Computed values

Compound	Space group	Method	Result	experimental value
ZrS2Br12	R-3m	r2SCAN+rVV10	electron density-of-states effective mass 0.44 m_e; effective density of states in the conduction band at 300 K 7.2e+18 cm⁻³; energy offset of the second conduction band from the first 0.12 eV; effective mass of a hole (m*_h) 3.1 m_e; valence band DOS mass 3.6 m_e; effective density of states in the valence band at 300 K 1.7e+20 cm⁻³	-
post-perovskite Fe2O3	Cmcm	r2SCAN+U	electron density-of-states effective mass 2.2 m_e; effective density of states in the conduction band at 300 K 8.4e+19 cm⁻³; gap to the next-higher conduction band in the same spin channel 0.00 eV; separation between E_c↑ and E_c↓ 0.04 eV; effective mass of a hole (m*_h) 1.0 m_e; valence band DOS mass 0.99 m_e	-
CsNa2CeI6	R3	r2SCAN+U	electron density-of-states effective mass 30 m_e; effective density of states in the conduction band at 300 K 4e+21 cm⁻³; gap to the next-higher conduction band in the same spin channel 0.00 eV; separation between E_c↑ and E_c↓ 0.89 eV; valence band DOS mass 19 m_e; effective density of states in the valence band at 300 K 2e+21 cm⁻³	-
K2F3	Imma	DFT-r2SCAN	electron density-of-states effective mass 11 m_e; effective density of states in the conduction band at 300 K 8.6e+20 cm⁻³; gap to the next-higher conduction band in the same spin channel 0.00 eV; effective mass of a hole (m*_h) 4.8 m_e; valence band DOS mass 14 m_e; effective density of states in the valence band at 300 K 1.4e+21 cm⁻³	-
ZnS	P3m1	DFT-r2SCAN	electron density-of-states effective mass 0.20 m_e; effective density of states in the conduction band at 300 K 2.2e+18 cm⁻³; energy offset of the second conduction band from the first 0.46 eV; effective mass of a hole (m*_h) 1.0 m_e; valence band DOS mass 1.9 m_e; effective density of states in the valence band at 300 K 6.7e+19 cm⁻³	ZnS (phase not stated): hole mass = 0.58 m_e
Ba2DyBiO6	Fm-3m	DFT-r2SCAN	electron density-of-states effective mass 0.68 m_e; effective density of states in the conduction band at 300 K 1.4e+19 cm⁻³; energy offset of the second conduction band from the first 2.40 eV; effective mass of a hole (m*_h) 2.2 m_e; valence band DOS mass 7.3 m_e; effective density of states in the valence band at 300 K 5e+20 cm⁻³	-
Ca6PdO8	Fm-3m	DFT-r2SCAN	electron density-of-states effective mass 2.0 m_e; effective density of states in the conduction band at 300 K 7e+19 cm⁻³; energy offset of the second conduction band from the first 0.64 eV; effective mass of a hole (m*_h) 2.6 m_e; valence band DOS mass 10 m_e; effective density of states in the valence band at 300 K 8.2e+20 cm⁻³	-
NaCaAs	Pnma	DFT-r2SCAN	electron density-of-states effective mass 0.24 m_e; effective density of states in the conduction band at 300 K 2.9e+18 cm⁻³; energy offset of the second conduction band from the first 0.17 eV; effective mass of a hole (m*_h) 0.80 m_e; valence band DOS mass 1.3 m_e; effective density of states in the valence band at 300 K 3.9e+19 cm⁻³	-
Lu2Si2O7	P-1	DFT-r2SCAN	electron density-of-states effective mass 0.48 m_e; effective density of states in the conduction band at 300 K 8.4e+18 cm⁻³; energy offset of the second conduction band from the first 0.72 eV; effective mass of a hole (m*_h) 12 m_e; valence band DOS mass 7.4 m_e; effective density of states in the valence band at 300 K 5e+20 cm⁻³	-
HgCdO2	R-3m	DFT-r2SCAN	electron density-of-states effective mass 0.35 m_e; effective density of states in the conduction band at 300 K 5.1e+18 cm⁻³; energy offset of the second conduction band from the first 4.09 eV; effective mass of a hole (m*_h) 1.3 m_e; valence band DOS mass 6.2 m_e; effective density of states in the valence band at 300 K 3.9e+20 cm⁻³	-
TlBa2O3Br	P4/nmm	DFT-r2SCAN	electron density-of-states effective mass 0.31 m_e; effective density of states in the conduction band at 300 K 4.4e+18 cm⁻³; energy offset of the second conduction band from the first 0.18 eV; effective mass of a hole (m*_h) 0.78 m_e; valence band DOS mass 2.0 m_e; effective density of states in the valence band at 300 K 7.1e+19 cm⁻³	-
Rb2YbCdAs2	P-4m2	r2SCAN+rVV10	electron density-of-states effective mass 0.65 m_e; effective density of states in the conduction band at 300 K 1.3e+19 cm⁻³; energy offset of the second conduction band from the first 0.65 eV; energy spacing of the two uppermost valence bands 0.00 eV	-
SrHoCuS3	Cmcm	DFT-r2SCAN	electron density-of-states effective mass 0.68 m_e; effective density of states in the conduction band at 300 K 1.4e+19 cm⁻³; energy offset of the second conduction band from the first 0.47 eV; effective mass of a hole (m*_h) 1.1 m_e; valence band DOS mass 1.2 m_e; effective density of states in the valence band at 300 K 3.4e+19 cm⁻³	-
Ce3PuN6	P-1	DFT-r2SCAN	electron density-of-states effective mass 7.8 m_e; effective density of states in the conduction band at 300 K 5.5e+20 cm⁻³; gap to the next-higher conduction band in the same spin channel 0.00 eV; separation between E_c↑ and E_c↓ 0.25 eV; effective mass of a hole (m*_h) 6.9 m_e; valence band DOS mass 5.4 m_e	-
Na3SmSc2Te6	C2/m	r2SCAN+rVV10	electron density-of-states effective mass 1.5 m_e; effective density of states in the conduction band at 300 K 4.6e+19 cm⁻³; energy offset of the second conduction band from the first 0.17 eV; effective mass of a hole (m*_h) 0.46 m_e; valence band DOS mass 0.88 m_e; effective density of states in the valence band at 300 K 2.1e+19 cm⁻³	-
RaCoCm2S5	I4/mcm	DFT-r2SCAN	electron density-of-states effective mass 1.2 m_e; effective density of states in the conduction band at 300 K 3.2e+19 cm⁻³; gap to the next-higher conduction band in the same spin channel 0.47 eV; effective mass of a hole (m*_h) 0.85 m_e; valence band DOS mass 0.82 m_e; effective density of states in the valence band at 300 K 1.9e+19 cm⁻³	-
AuSe4S2Br2	P-1	r2SCAN+rVV10	electron density-of-states effective mass 4.2 m_e; effective density of states in the conduction band at 300 K 2.2e+20 cm⁻³; gap to the next-higher conduction band in the same spin channel 0.68 eV; effective mass of a hole (m*_h) 2.5 m_e; valence band DOS mass 6.1 m_e; effective density of states in the valence band at 300 K 3.8e+20 cm⁻³	-
marcasite-type RuAs2	Pnnm	DFT-r2SCAN	electron density-of-states effective mass 1.5 m_e; effective density of states in the conduction band at 300 K 4.5e+19 cm⁻³; energy offset of the second conduction band from the first 0.30 eV; effective mass of a hole (m*_h) 0.39 m_e; valence band DOS mass 1.1 m_e; effective density of states in the valence band at 300 K 2.8e+19 cm⁻³	-
RbAgMnCl5	C2/c	r2SCAN+U+rVV10	electron density-of-states effective mass 5.6 m_e; effective density of states in the conduction band at 300 K 3.4e+20 cm⁻³; gap to the next-higher conduction band in the same spin channel 4.25 eV; effective mass of a hole (m*_h) 4.6 m_e; valence band DOS mass 8.4 m_e; effective density of states in the valence band at 300 K 6.1e+20 cm⁻³	-
AgZnIrF6	P-31c	DFT-r2SCAN	electron density-of-states effective mass 0.53 m_e; effective density of states in the conduction band at 300 K 9.6e+18 cm⁻³; energy offset of the second conduction band from the first 0.91 eV; effective mass of a hole (m*_h) 6.7 m_e; valence band DOS mass 10 m_e; effective density of states in the valence band at 300 K 8.1e+20 cm⁻³	-
Ca2ScSbO6	C2/m	DFT-r2SCAN	electron density-of-states effective mass 0.65 m_e; effective density of states in the conduction band at 300 K 1.3e+19 cm⁻³; energy offset of the second conduction band from the first 1.51 eV; effective mass of a hole (m*_h) 2.1 m_e; valence band DOS mass 3.1 m_e; effective density of states in the valence band at 300 K 1.4e+20 cm⁻³	-
filled skutterudite NpFe4P12	-	DFT-r2SCAN	electron density-of-states effective mass 13 m_e; effective density of states in the conduction band at 300 K 1.2e+21 cm⁻³; gap to the next-higher conduction band in the same spin channel 0.00 eV; separation between E_c↑ and E_c↓ 0.65 eV; effective mass of a hole (m*_h) 0.49 m_e; valence band DOS mass 0.30 m_e	-
Na2AsBr5	C2	r2SCAN+rVV10	electron density-of-states effective mass 4.0 m_e; effective density of states in the conduction band at 300 K 2e+20 cm⁻³; energy offset of the second conduction band from the first 1.35 eV; effective mass of a hole (m*_h) 2.4 m_e; valence band DOS mass 3.6 m_e; effective density of states in the valence band at 300 K 1.7e+20 cm⁻³	-
Ba2Mg2B2TeO10	Cmce	DFT-r2SCAN	electron density-of-states effective mass 0.66 m_e; effective density of states in the conduction band at 300 K 1.4e+19 cm⁻³; energy offset of the second conduction band from the first 0.32 eV; effective mass of a hole (m*_h) 6.3 m_e; valence band DOS mass 7.0 m_e; effective density of states in the valence band at 300 K 4.6e+20 cm⁻³	-